hydroxylated α-Al2O3(0001) termination with 15.3 μ-OH/nm², Zr atom (bonded to 4 O, and to 3 O of the surface) of intact adsorbed Zr(OMe)4, at a coverage of 0.73/nm²
functional: PBEsol ΔSCF on r2SCAN+rVV10 geometries
remark: not checked against measurements; less sure for a transition metal in a compound
core-level Zr 3d5/2 binding-energy shift (relative to Zr bonded to 4 O in gaseous Zr(OMe)4): -1.44 eV

hydroxylated m-ZrO2(-111) at a bridging OH coverage of 4.5 nm⁻², surface Zr atom (bonded to 6 O, and to P of the adsorbate; 1.6 Å below the adsorbate-free surface's top heavy atom) beside intact adsorbed PH3, at a coverage of 0.75/nm²
functional: r2SCAN ΔSCF on r2SCAN+rVV10 geometries
remark: its lab check passed, but had no case like this; less sure for a transition metal in a compound
XPS chemical shift of Zr 3d5/2 from the substrate component: -0.27 eV
initial-state part of BE(Zr 3d5/2) − BE(substrate Zr 3d5/2): -0.35 eV
final-state contribution to the Zr 3d5/2 core-level shift relative to the substrate peak: 0.08 eV